{"compound": "Na2InBiBr6", "space_group": "R3", "method": "MGGAC", "orientationally averaged effective hole mass (harmonic average) [m₀]": 0.980}
{"compound": "GeP2O6F2", "space_group": "#147", "system": "at the lattice parameters of SnP2O6F2", "method": "LDA", "remark": "doubtful", "orientationally averaged effective hole mass (harmonic average) [m₀]": 3.123}
{"compound": "Ca3In3Si2TaO14", "space_group": "#150", "system": "at the lattice parameters of Ca3Ga3Si2TaO14", "method": "r2SCAN", "remark": "doubtful", "orientationally averaged effective hole mass (harmonic average) [m₀]": 1.279}
{"compound": "C16H12N8Se2", "space_group": "P-1", "system": "at 4.5 GPa", "method": "r²SCAN+D3(BJ)", "remark": "doubtful", "orientationally averaged effective hole mass (harmonic average) [m₀]": 2.679}
{"compound": "Mg4SiGe3N8", "space_group": "P-4", "method": "PBEsol", "orientationally averaged effective hole mass (harmonic average) [m₀]": 0.609}
{"compound": "CdZnSnO4", "space_group": "#51", "system": "uniaxial strain ε = -3% along [001]", "method": "r2SCAN", "remark": "doubtful", "orientationally averaged effective hole mass (harmonic average) [m₀]": 3.274}
{"compound": "C4H10NO5Re", "space_group": "#29", "system": "at 2 GPa", "method": "HSE06+D3", "remark": "doubtful", "orientationally averaged effective hole mass (harmonic average) [m₀]": 7.619}
{"compound": "KIBr2", "space_group": "#194", "method": "WC", "remark": "doubtful", "orientationally averaged effective hole mass (harmonic average) [m₀]": 2.019}